DFT results

- CuCo2O4 (Cm): r2SCAN+U dNN(Co–O) 1.90 Å, dNN(Cu–O) 1.90 Å
- monoclinic SrCr3O13P3 (P21/m, #11): r2SCAN+U dNN(P–O) 1.51 Å, dNN(Cr–O) 1.88 Å, dNN(Sr–O) 2.48 Å